DFT results

| crystal | symmetry | case | functional | remark | total spin moment per cell [Bohr magnetons] | maximum atom-resolved spin moment [Bohr magnetons] |
|---|---|---|---|---|---|---|
| CsZnAs | P63/mmc | neutral Zn-on-As antisite, 24-atom cell | revPBE0 | doubtful: the moment doesn't fit the electron count, so bands are partly filled on this k-mesh | 1.5 | 0.140 |
| CrV₂S₄Se₂ | P3m1, trigonal | P atom occupying a Se lattice site (site 2 of 2), 1 out of 8 | DFT (LDA) | doubtful: the moment doesn't fit the electron count, so bands are partly filled on this k-mesh | 7.207 | 0.818 |
| Te₄O₉ | R-3, rhombohedral | Nb atom occupying a Te lattice site (6-fold site), 1 out of 8 | DFT (LDA) | doubtful | 0.000 | 0.000 |
| ordered Ga₀.₂₅Al₀.₇₅N | P-4m2, tetragonal | neutral N vacancy (next to 2 Al and 2 Ga), 32-site supercell | TM | doubtful | 0.001 | 0.000 |
| ScIn4GaN6 | Cm | neutral In vacancy (site 3 of 4), 36-atom cell | DFT (r2SCAN) | - | 3 | 0.704 |
| c-In₂O₃ | - | Ag atom occupying an In lattice site (site 1 of 2), 1 out of 16 | DFT (PBEsol) | - | 2 | 0.714 |
| TaP | I41md | Mn substituting for Ta, 10% Mn | DFT (r2SCAN) | doubtful: the moment doesn't fit the electron count, so bands are partly filled on this k-mesh | 2.311 | 3.334 |
| Sn₂RbCsO₃ | R-3m, rhombohedral | P atom occupying an O lattice site, 1 out of 12 | DFT (PBEsol) | doubtful | 0.333 | 0.132 |
| Ga₄In₂PAs₅ | Cm, monoclinic | neutral As vacancy (site 2 of 5), 36-site supercell | DFT (r2SCAN) | doubtful | 0.111 | 0.014 |
| Ba2ZrSnO6 | Fm-3m | Bi substituting for Sn, 1 in 4 | SOGGA | doubtful | 0.405 | 0.097 |
| Ag₃PdSc₃O₈ | C2/m, monoclinic | neutral Sc vacancy (site 1 of 2), 30-site supercell | DFT (r2SCAN) | - | 3 | 0.371 |
| Zn₃S₂Se | Cmc2₁, orthorhombic | In atom occupying a Zn lattice site (site 3 of 3), 8.33% In-doped | BLYP | doubtful | 0.220 | 0.056 |